Q: What does r2SCAN give for V_O[0] in Ba8Cu8O19 (P1)?
A: The change in total supercell magnetisation on introducing a vacancy is -0.46 μB.

Task: estimate the r²SCAN+U result for V_Ti[0] in pyrophanite (MnTiO3) (R-3).
Answer: change in total supercell magnetisation on introducing a vacancy 2 μB

Q: What does r²SCAN+rVV10 give for a neutral O vacancy in Ba5YO6 (C2/m)?
A: The change in total supercell magnetisation on introducing a vacancy is 0.00 μB.

Q: What does r2SCAN give for V_S[0] in CaAg2S2 (P-3m1)?
A: The change in total supercell magnetisation on introducing a vacancy is 0.00 μB.

Q: What does r2SCAN give for Va_O[0] in scheelite-type YVO4?
A: The change in total supercell magnetisation on introducing a vacancy is 2 μB.

Task: estimate the r²SCAN+rVV10 result for a neutral S vacancy in Al2GeS (I-42d).
Answer: change in total supercell magnetisation on introducing a vacancy 0.00 μB

Q: What does r2SCAN give for V_N[0] in Ga3SiCN3 (Pm)?
A: The change in total supercell magnetisation on introducing a vacancy is 1 μB.

Task: estimate the r2SCAN result for V_Fe[0] in Fe3Ni3Pt2 (Pmmm).
Answer: change in total supercell magnetisation on introducing a vacancy -3.06 μB

Q: What does r2SCAN give for V_N[0] in LuWN2 (Pnma)?
A: The change in total supercell magnetisation on introducing a vacancy is 0.00 μB.

Task: estimate the r2SCAN result for V_S[0] in AgHg2AlS4 (I-42m).
Answer: change in total supercell magnetisation on introducing a vacancy 0.00 μB

Task: estimate the r2SCAN result for V_Ba[0] in BaPd2Zn2 (Fddd).
Answer: change in total supercell magnetisation on introducing a vacancy 0.00 μB

Task: estimate the r²SCAN+rVV10 result for V_Bi[0] in α-Bi2Te3 (remark: unsure).
Answer: change in total supercell magnetisation on introducing a vacancy 0.00 μB

Task: estimate the r2SCAN result for a neutral C vacancy in HfNb3C4 (Pm-3m).
Answer: change in total supercell magnetisation on introducing a vacancy 0.00 μB

Q: What does r2SCAN give for V_O[0] in Ca2Sn3O8 (C2/m)?
A: The change in total supercell magnetisation on introducing a vacancy is 0.00 μB.

Task: estimate the HSE06+D3 result for V_S[0] in TmAlS3 (Ama2) (remark: 4f moments left out).
Answer: change in total supercell magnetisation on introducing a vacancy 0.00 μB

Q: What does r²SCAN+rVV10 give for V_Fe[0] in Ca2FeRuB2 (P-4m2)?
A: The change in total supercell magnetisation on introducing a vacancy is -3.12 μB.

Task: estimate the r2SCAN result for a neutral Bi vacancy in LiBiMgO4 (Imma).
Answer: change in total supercell magnetisation on introducing a vacancy 1 μB

Q: What does r2SCAN give for a neutral N vacancy in CaBe2N2 (P-3m1)?
A: The change in total supercell magnetisation on introducing a vacancy is 0.00 μB.

Task: estimate the HSE06 result for V_O[0] in Ag2PbP2O7 (P-1).
Answer: change in total supercell magnetisation on introducing a vacancy 0.00 μB

Task: estimate the r²SCAN+rVV10 result for a neutral Se vacancy in La4ZnSe3 (I4/mmm).
Answer: change in total supercell magnetisation on introducing a vacancy 0.00 μB

Task: estimate the r²SCAN+U result for V_Cr[0] in O3-type NaCrO2.
Answer: change in total supercell magnetisation on introducing a vacancy 0.00 μB

Task: estimate the r2SCAN result for a neutral Cr vacancy in Rh2CrSn (I4/mmm).
Answer: change in total supercell magnetisation on introducing a vacancy 3.05 μB

Task: estimate the r2SCAN result for a neutral N vacancy in LiMgN (Pnma).
Answer: change in total supercell magnetisation on introducing a vacancy 0.75 μB

Q: What does r2SCAN give for V_O[0] in HfZrO4 (P-4m2)?
A: The change in total supercell magnetisation on introducing a vacancy is 0.00 μB.

Task: estimate the r2SCAN result for a neutral O vacancy in RbSr2Nb3O10 (P4/mmm).
Answer: change in total supercell magnetisation on introducing a vacancy 0.08 μB

Q: What does r2SCAN give for V_Ir[0] in La2Ir2Si (C2/c)?
A: The change in total supercell magnetisation on introducing a vacancy is 0.00 μB.

Task: estimate the r2SCAN result for V_Ag[0] in K2Ag4S3 (C2/m).
Answer: change in total supercell magnetisation on introducing a vacancy 0.00 μB

Task: estimate the r2SCAN result for V_Zn[0] in UNi4Zn (F-43m).
Answer: change in total supercell magnetisation on introducing a vacancy 2.49 μB

Q: What does r2SCAN give for V_O[0] in PdCr2O6 (Pnnm)?
A: The change in total supercell magnetisation on introducing a vacancy is 0.00 μB.

Task: estimate the r2SCAN result for V_Ta[0] in NaTaN2 (R-3m).
Answer: change in total supercell magnetisation on introducing a vacancy 1 μB

Task: estimate the r2SCAN result for a neutral Se vacancy in Mg2CdSe3 (Cc).
Answer: change in total supercell magnetisation on introducing a vacancy 0.00 μB

Task: estimate the r2SCAN result for V_O[0] in Zn2Co3O8 (C2/m).
Answer: change in total supercell magnetisation on introducing a vacancy -2 μB